Task: estimate the GGA-PBEsol result for Ga$_3$Rh$_2$IrSc$_3$ [P-62m].
Answer: formation energy -0.85 eV/atom

Task: estimate the MACE-MPA-0 (machine-learned potential) result for PbO$_2$ [Pnnm] (at 4.5 GPa).
Answer: lowest optical phonon at the zone centre (negative if imaginary) 44.96 cm⁻¹